According to r2SCAN, a Ga atom (bonded to 4 O; 2.66 Å from the defect) at interstitial H (charge +1; as a hydroxyl; nearest metals In at 2.4 Å, Zn at 2.5 Å, Zn at 2.6 Å, In at 2.6 Å and Ga at 2.7 Å) in amorphous InGaZnO<sub>4</sub> (a-InGaZnO<sub>4</sub>) (remark: such values missed their lab check; a learned potential made the glass) has a ⁷¹Ga NMR quadrupolar coupling parameter C_Q of -10.6 MHz and an electric field gradient asymmetry parameter of 0.39.
At the r2SCAN+rVV10 level, InMe3 adsorbed on hydroxylated monoclinic HfO2(-111), with 2.3 terminal OH and 2.3 bridging OH per nm² (coverage 0.76 × 10¹⁴ cm⁻², molecular state) shows a net QTAIM charge of the adsorbate of 0.07 e and a vacuum-level change caused by the adsorbate of -0.24 eV.